According to r2SCAN+U, monoclinic sodium iron oxide Na$_3$FeO$_3$ in Cc has a theoretical band gap of 2.72 eV.

According to hybrid DFT (HSE06), monoclinic Cd$_2$Sb$_2$O$_7$ in C2/m has a theoretical band gap of 2.73 eV.

Experimentally, Hg3Te2Br2 (I213) has a band gap of 2.7 eV (cubic). According to hybrid DFT (HSE06), Hg3Te2Br2 in I213 has a theoretical band gap of 2.55 eV.

At the DFT (r2SCAN) level, Mg5SeS4 in I4/mmm shows a theoretical band gap of 3.22 eV.

At the HSEsol level, tetragonal Cd$_2$TeSe in P$\bar{4}$m2 shows a theoretical band gap of 1.26 eV.

According to r2SCAN+rVV10, rhombohedral CdGa$_4$Sb$_4$Se in R3m has a theoretical band gap of 0.46 eV.

According to r2SCAN+U, monoclinic mercury tungsten oxide HgWO$_4$ in C2/c has a theoretical band gap of 2.75 eV.

According to DFT (r2SCAN), Ag2CdSnTe3S in Cm has a theoretical band gap of 0.19 eV.